Computed values

We ran DFT (r2SCAN) on a substitutional nickel impurity at the palladium site in Ca3Pd4Al4 (I-42m) (on 1 of 12 sublattice sites) and found that its density of states within about 0.4 eV of the Fermi energy is 0.462 states/eV per atom.

We ran hybrid DFT (HSE06) on Sr4S3 (10-11) (R-3m) (3.6 Å slab) and found that its work function Φ is 2.67 eV.

When TaAlF5 (C2/m) is calculated with BLYP (remark: doubtful: the cells may differ in a second way, such as a distortion that only some of them made, so their differences needn't come from the stated change), the density of states within about 0.4 eV of the Fermi energy is 0.921 states/eV per atom.

We ran DFT (PBEsol) on the (100) surface of NaHgPS4 (I-4) (9.5 Å film) (remark: doubtful: the cells may differ in a second way, such as a distortion that only some of them made, so their differences needn't come from the stated change) and found that its specific surface energy is 0.13 J/m2.

When Ra substituting for Cs in Cs2SrCdAs2 (P-4m2) (1 in 8) is calculated with r2SCAN+D3(BJ), the computed maximum bandgap in the neighbourhood of the Fermi energy is 0.817 eV and the computed E_gap (HOMO-LUMO) is 0.000 eV.

We ran vdW-DF2 on a substitutional strontium impurity at the barium site in BaTa4O6 (P4/mmm) (on 1 of 4 sublattice sites) and found that its density of states within about 0.4 eV of the Fermi energy is 0.210 states/eV per atom.

When CoNi2Si6 (C2/m) is calculated with DFT (r2SCAN), the density of states within about 0.2 eV of the Fermi energy is 0.140 states/eV per atom.

When a 2D slab of MoVSe4 (Pm) (2-layer) is calculated with DFT (r2SCAN), the density of states within about 0.2 eV of the Fermi energy is 0.596 states/eV per atom.

When a neutral Cr vacancy (4-fold site) in RbCrCl3 (P-1) (30-atom cell, from the pure elements) is calculated with r2SCAN+rVV10 (remark: not the ground state; doubtful: it includes the strain energy of another functional's geometry), the defect formation energy is 0.31 eV.

When a neutral cobalt antisite on the palladium site in Ti4Co3Pd (R-3m) (32-atom supercell, referenced to the pure elements) is calculated with PET-OMat-S (machine-learned potential), the defect formation energy is -0.07 eV.

When delafossite YCuO2 (R-3m) is calculated with hybrid DFT (HSE06), the computed maximum bandgap in the neighbourhood of the Fermi energy is 3.961 eV and the computed E_gap (HOMO-LUMO) is 3.961 eV. When YCuO2 (phase not stated) is measured, the optical gap is 3.5 eV.

When Sr5Pd2Sn (Fmmm) is calculated with r2SCAN+D3(BJ)-ATM, the density of states within about 0.4 eV of the Fermi energy is 0.563 states/eV per atom.

When NaCuCd4In2S8 (Amm2) is calculated with DFT (PBEsol), the average distance d_avg from Cu to the 4 nearest atoms is 2.335 angstrom.

When TiNb3C3 (R3m) is calculated with MACE-MPA-0 (machine-learned potential) (remark: doubtful: the cell is unstable against strain in DFT), the elastic stiffness c44 is 9.46 GPa and the ν_VRH is 0.389.

When SrCaIr2Si2 (P4mm) is calculated with r2SCAN-L, the density of states within about 0.4 eV of the Fermi energy is 0.463 states/eV per atom.

We ran DFT (PBEsol) on Er substituting for Ta in Ta2O5 (Cmmm) (1 in 12) and found that its lattice parameter a is 3.866 angstrom, its b-axis lattice constant is 13.09 angstrom, its cell length c is 3.887 angstrom, its mean distance between the dopant and its 6 nearest neighbours is 2.128 angstrom and its relative change in volume per atom is 2.002 %.